{"compound": "α-aluminum oxide", "system": "point defect Cu_Al, charge +1, spin 1/2, about C1 symmetry, nucleus: Cu with 6 O at 1.86 to 1.99 Å, part of the defect and with the most spin", "method": "HSE06", "remark": "transition-metal guests' couplings missed their lab check; the orbital term is left out, and may be large", "dipolar ⁶³Cu hyperfine coupling A_dip (A∥ = A_iso + 2A_dip) [MHz]": -150}
{"compound": "polar orthorhombic HfO2 (space group Pca2₁)", "system": "biaxially strained (0%) (101) film, monodomain state, direction 1 the long axis and direction 3 the polar axis, with P measured from fluorite", "method": "r2SCAN", "remark": "not checked against measurements", "d33,f along the film normal [pm/V]": -3.73}
{"compound": "AlFI on the Al/Rh-terminated (110) surface of RhAl", "method": "rev-vdW-DF2", "remark": "a pose with a barely broken bond is lower; some starts fell apart, so it may be short-lived", "Bader charge on the adsorbate (net) [e]": 0.59, "work function shift on adsorption at 1 adsorbate per 1.01 nm² [eV]": 0.29, "highest harmonic vibrational frequency of the adsorbate [cm-1]": 810}
{"compound": "Heusler Pd2ScAl", "system": "structure optimized with r2SCAN", "method": "PBEsol + Boltzmann transport with a constant mean free path", "remark": "the same calculation in r2SCAN missed its lab check; the lattice has imaginary phonons at 295 K in one or more functionals", "295 K ordinary Hall coeff. (low field, − for electrons, + for holes) [×10⁻¹⁰ m³/C]": 1.46}
{"compound": "gas-phase reaction TiMe4 + H2O → TiMe3(OH) + CH4", "method": "r2SCAN-D4//PBE0-D3(BJ)", "remark": "not checked against measurements; the barrier from the reactants' complex may be much higher", "one-step barrier height in enthalpy at 298 K with respect to the free reactants [kJ/mol]": -1.9}
{"compound": "aqueous [RuO(HO2)2(O2)(H2O)]", "system": "trigonal bipyramidal, triplet, ligand bound by 3 O, protonated at O ×2; ligand, in any protonation state: peroxide", "method": "B3LYP-D4/C-PCM with 12 explicit outer waters", "remark": "a ligand is largely a radical, so the oxidation state is only formal; a structure keeps a stray imaginary mode", "d_av(Ru–O_ligand) [Å]": 1.927, "d_avg(Ru=O) [Å]": 1.694, "average Ru–O_w bond distance [Å]": 2.127, "n_HB donated to outer-shell waters": 3, "number of H-bonds accepted from outer-shell waters": 2}
{"compound": "a-InGaZnO (In:Ga:Zn = 4:1:1)", "system": "O atom (bonded to 3 In at 2.09 to 2.17 Å), quenched, defect-free, sample ID 4", "method": "LAK on r2SCAN geometries", "remark": "such values missed their lab check; a learned potential made the glass", "electric quadrupole coupling constant C_Q of the O-17 nucleus [MHz]": -3.49}
{"compound": "gas-phase dissociation ZnMe(NCO)⁺ → Zn(NCO)⁺ + CH3", "method": "ωB97M-V//ωB97X-D3(BJ)", "remark": "not checked against measurements", "energy change on dissociation at 0 K [eV]": 2.01}
{"compound": "a-InGaZnO (In:Ga:Zn = 1:1:2)", "system": "O atom (bonded to 1 In, 1 Ga and 1 Zn at 1.82 to 2.25 Å), quenched, defect-free, sample ID 5", "method": "r2SCAN with semicore states", "remark": "such values missed their lab check; a learned potential made the glass", "electric quadrupole coupling constant C_Q of the O-17 nucleus [MHz]": 5.57}
{"compound": "zb-AlN:Zr with Zr on 12.5% of cation sites and compensating cation vacancies on 4.17%", "system": "cell and ions relaxed to zero stress, single Al40Zr6N48 SQS cell", "method": "r2SCAN+rVV10", "remark": "not checked against measurements", "energy relative to the wurtzite phase [meV per formula unit]": 84.6}
{"compound": "β-Si3N4(0001) with 6.0 NH2 and 6.0 NH per nm²", "system": "etch step (*N)2(*NH)SiH + HF(g) → (*N)2(*NH)SiF + H2(g) (HF replacing H), 1.50 nm² cell", "method": "transition-state theory on HSE06-D3(BJ)//r2SCAN+rVV10 with a CCSD(T) cluster correction", "remark": "r2SCAN+rVV10 missed its lab check on barriers", "base-10 logarithm of the reaction rate in s⁻¹ per unoccupied site, starting from the gaseous reactant at 1 Torr and 25 °C": -19.3, "base-10 logarithm of the reaction rate in s⁻¹ per unoccupied site, starting from the gaseous reactant at 1 Torr and 250 °C": -9.8, "base-10 logarithm of the reaction rate in s⁻¹ per unoccupied site, starting from the gaseous reactant at 1 Torr and 600 °C": -4.6, "log10 of the rate constant in s⁻¹ for passage from the adsorbed state through the TS at 25 °C": -16.1, "log10 of the rate constant in s⁻¹ for passage from the adsorbed state through the TS at 250 °C": -3.7, "log10 of the rate constant in s⁻¹ for passage from the adsorbed state through the TS at 600 °C": 3.0}
{"compound": "gas-phase reaction Si(NHMe)(NMe2)3 → SiH(NMe2)3 + HN=CH2", "method": "CCSD(T)//PBE0-D3(BJ)", "remark": "not checked against measurements", "enthalpy of reaction at 298 K [kJ/mol]": 171.4}
{"compound": "beryllium–chromium neutral-atom pair in isolation", "system": "spin treatment: unrestricted, state: lowest found", "method": "scalar-relativistic r2SCAN", "expectation value of the total spin-squared operator S² at r = 0.7 Å": 1.00, "expectation value of the total spin-squared operator S² at r = 0.8 Å": 1.00, "expectation value of the total spin-squared operator S² at r = 0.9 Å": 1.00, "expectation value of the total spin-squared operator S² at r = 1 Å": 2.09, "expectation value of the total spin-squared operator S² at r = 1.1 Å": 2.21, "expectation value of the total spin-squared operator S² at r = 1.2 Å": 2.14}
{"compound": "interstitial O in the subsurface of Si-terminated C54-TiSi2(111)", "system": "axes a < b < c, 1.5 O atoms/nm², most stable site 2.15 to 4.3 Å deep", "method": "rev-vdW-DF2", "remark": "the clean surface is partly reconstructed", "maximum displacement of the host atoms [Å]": 0.40, "host-lattice strain energy [eV]": 0.97}
{"compound": "single Bi atom on unsupported 1H-phase MoTe2 monolayer with one Mo atom removed", "method": "r2SCAN+rVV10", "remark": "this method missed its lab check", "E_bind at the most favourable binding site, free-atom reference, positive when bound [eV]": 2.68, "E_TS (through-sheet penetration, free atom = 0) [eV]": -0.49, "relative energy of the deepest site (zero: Bi atom in its bulk) [eV]": -0.13, "relative energy of the pass-through transition state (zero: Bi atom in its bulk) [eV]": 2.06, "ΔE_min (ref. adatom on pristine sheet) [eV]": -2.31, "transition-state energy for passing through the sheet, relative to an adatom on the pristine sheet [eV]": -0.12}
{"compound": "polar orthorhombic (Pca21) HfO2 with Sr on 6.25% of the cation sites and compensating vacancies on 3.12% of the O sites, with the dopants filling adjacent cation planes in turn, normal to the polar phase's c axis", "system": "stress-free, Hf30Sr2O62 cell", "method": "r2SCAN+rVV10", "tr(ε^S)/3 (static, relative)": 22.3, "static dielectric constant along the long a axis at fixed strain": 19.9, "b-axis static k value at fixed strain": 22.3, "static dielectric constant along the polar c axis at fixed strain": 24.7}
{"compound": "gaseous Fe(CO)4(OH2)", "system": "name: aquatetracarbonyliron", "method": "ωB97M-V//ωB97X-D3(BJ)", "remark": "not checked against measurements", "negative-ion vertical detachment energy (ion made up of loosely held fragments) [eV]": 2.96}
{"compound": "amorphous InGaZnO4", "system": "O atom (neighbours Ga at 1.80 Å (which has 4 O), Zn at 1.91 Å (4 O), In at 2.18 Å (5 O)), defect-free, quenched sample 1", "method": "r2SCAN ΔSCF", "remark": "not checked against measurements; a learned potential made the glass", "E_B(O 1s) − ⟨E_B(O 1s, defect-free film)⟩ [eV]": 0.13}
{"compound": "non-crystalline In-Zn oxide of metal composition In:Zn = 1:5", "system": "O atom (bonded to 1 In and 3 Zn; 3.19 Å from the defect) at an O vacancy holding one H (charge +1; as H on metal; the missing O was bonded to 4 Zn; nearest metals Zn at 1.9 Å, Zn at 2.0 Å, Zn at 2.0 Å, Zn at 2.8 Å and Zn at 3.1 Å)", "method": "HSE06 on r2SCAN geometries", "remark": "such values missed their lab check; a learned potential made the glass", "electric quadrupole coupling constant C_Q of the O-17 nucleus [MHz]": -1.82}
{"compound": "4H-silicon carbide", "space_group": "No. 186", "system": "point defect Fe_i, 4H polytype, charge 0, spin 1, about C3v symmetry, nucleus: Si with 4 C at 1.85 to 2.05 Å and 1 Fe at 2.21 Å, 2.21 Å from the atom with the most spin, mean of 3 alike", "method": "r2SCAN on HSE06 geometries", "spin-up minus spin-down electron count in the atom's Voronoi cell [electrons]": 0.015}
{"compound": "a-InGaZnO (In:Ga:Zn = 5:1:3)", "system": "O atom (bonded to 3 In at 2.06 to 2.08 Å), quenched, defect-free, sample ID 3", "method": "HSE06 on r2SCAN geometries", "remark": "such values missed their lab check; a learned potential made the glass", "electric quadrupole coupling constant C_Q of the O-17 nucleus [MHz]": 5.01}
{"compound": "parallel bilayer of BN with its upper layer shifted 1/6 of the cell's long diagonal from Ab Ab stacking", "system": "under a vertical pressure of 4 GPa, sites lettered from the bottom, anions in capitals, Ab Bc is at 1/3", "method": "r2SCAN+rVV10", "remark": "not checked against measurements", "energy (enthalpy) relative to Ab Bc stacking [meV per unit cell]": 33.14, "interlayer gap Δz between the interfacial atomic planes [Å]": 3.173, "dipole potential step (upper vacuum relative to lower vacuum) [mV]": 55.1}
{"compound": "non-crystalline RuO2 skin on Ru(0001) carrying 3.8 OH groups per nm² (native oxide of ruthenium, modelled)", "system": "reaction O-H* + Ru(EtCp)2 → O-Ru(EtCp)* + EtCpH (Ru(EtCp)2 = bis(ethylcyclopentadienyl)ruthenium) at a full inhibitor layer of (dimethylamino)trimethylsilane (bound by SiMe3(NMe2) + H* → SiC3H9* + C2H7N; 2.5 per nm²), less one molecule per cell,, at a gas pressure of 10 Pa, in a 1.57 nm² simulation cell", "method": "transition-state theory on rev-vdW-DF2//r2SCAN+rVV10", "remark": "not checked against measurements; an unconfirmed saddle; its electronic state is in doubt; one patch of a glass that a learned potential made; the separated products may be too high; with estimated vibrations", "log10 of the net turnover frequency in s⁻¹ at 150 °C, neglecting competing reactions": -22.5, "log10 of the net turnover frequency in s⁻¹ at 250 °C, neglecting competing reactions": -18.6, "log10 of the net turnover frequency in s⁻¹ at 350 °C, neglecting competing reactions": -15.9}
{"compound": "amorphous SiO2 with a surface OH concentration of 4.1 × 10¹⁴ cm⁻²", "system": "etch step (*O)SiF3 + H2O(g) → *OH + SiF3(OH)(g) (H2O breaking the last Si-O back bond; once the site has reacted with 2 HF), site with one Si atom initially bonded to three F (1.56, 1.57, 1.57 Å) and one O (1.60 Å), 1.45 nm² surface cell", "method": "transition-state theory on HSE06-D3(BJ)//r2SCAN+rVV10", "remark": "r2SCAN+rVV10 missed its lab check on barriers; one patch of a glass that a learned potential made; one site of one small amorphous model; the surface is metastable, as it has a lower form", "log10 of the rate per vacant site in s⁻¹ for barrier crossing from the gas phase, 1 Torr and 25 °C": -9.5, "log10 of the rate per vacant site in s⁻¹ for barrier crossing from the gas phase, 1 Torr and 250 °C": -5.0, "log10 of the rate per vacant site in s⁻¹ for barrier crossing from the gas phase, 1 Torr and 600 °C": -2.5, "lg(k/s⁻¹) at 25 °C, reactant already adsorbed": -4.6, "lg(k/s⁻¹) at 250 °C, reactant already adsorbed": 2.8, "lg(k/s⁻¹) at 600 °C, reactant already adsorbed": 6.8}